Calculated properties

1. tetragonal Fe1 O1 [P-4m2, no. 115]: a test of r2SCAN+U's magnetic order (no splitting calculated) mean altermagnetic splitting in HSE06 0.000 eV
2. orthorhombic Cr1 O4 V1 [Pnma, no. 62]: a study of an altermagnet's splitting in HSE06 (with r2SCAN+U's k-mesh correction) (remark: from a coarse k-mesh) mean altermagnetic splitting in HSE06 0.019 eV
3. monoclinic Fe2 Li1 O3 [Cc, no. 9]: a study of an altermagnet's splitting in HSE06 (with r2SCAN+U's k-mesh correction) (remark: from a coarse k-mesh) mean altermagnetic splitting in HSE06 0.030 eV
4. rhombohedral Mn1 O6 Sn2 Zn1 [R3, no. 146]: a test of r2SCAN+U's magnetic order (no splitting calculated) mean altermagnetic splitting in HSE06 0.000 eV
5. corundum-type Co2O3: a test of r2SCAN+U's magnetic order (no splitting calculated) mean altermagnetic splitting in HSE06 0.000 eV
6. GeRuO4 [I41md]: a study of an altermagnet's splitting in HSE06 (with r2SCAN's k-mesh correction) mean altermagnetic splitting in HSE06 0.094 eV
7. γ-MnO(OH) [P2_1/c, no. 14]: a test of r2SCAN+U+rVV10's magnetic order (no splitting calculated) mean altermagnetic splitting in HSE06 0.000 eV
8. tetragonal F4 Li1 Ni1 [I4_1md, no. 109]: a test of r2SCAN+U's magnetic order (no splitting calculated) mean altermagnetic splitting in HSE06 0.000 eV
9. tetragonal Br2 C1 Gd3 Te1 [I4_122, no. 98]: a test of r2SCAN+rVV10's magnetic order (no splitting calculated) mean altermagnetic splitting in HSE06 0.000 eV
10. monoclinic Al1 Cr3 O6 [P2, no. 3]: a study of an altermagnet's splitting in HSE06 (with r2SCAN+U's k-mesh correction) mean altermagnetic splitting in HSE06 0.027 eV
11. wurtzite CoO [P6_3mc, no. 186]: a test of r2SCAN+U+rVV10's magnetic order (no splitting calculated) mean altermagnetic splitting in HSE06 0.000 eV
12. orthorhombic Cu2 O3 Pd1 [Ama2, no. 40]: a study of an altermagnet's splitting in HSE06 (with r2SCAN's k-mesh correction) mean altermagnetic splitting in HSE06 0.032 eV
13. triclinic F1 Fe1 H2 O2 [P1, no. 1]: a test of r2SCAN's magnetic order (no splitting calculated) mean altermagnetic splitting in HSE06 0.000 eV
14. orthorhombic Mn1 O4 Rh1 Zn1 [Imma, no. 74]: a study of an altermagnet's splitting in HSE06 (with r2SCAN's k-mesh correction) mean altermagnetic splitting in HSE06 0.045 eV
15. Ba4NiSbO8 [Cmmm]: a test of r2SCAN+U's magnetic order (no splitting calculated) mean altermagnetic splitting in HSE06 0.000 eV
16. MnCN2 [R-3m]: a test of r2SCAN's magnetic order (no splitting calculated) mean altermagnetic splitting in HSE06 0.000 eV